First-principles data

Q: What does r²SCAN give for Ag substituting for Mg in MgLaCuZn [F-43m] (1 in 8)?
A: The substitution energy is 0.46 eV.

Q: What does HSE06+D3(BJ) give for InSe [Cm]?
A: The calculated band gap is 1.15 eV.
In experiments on InSe (γ, R3m), the band gap is 1.29 eV.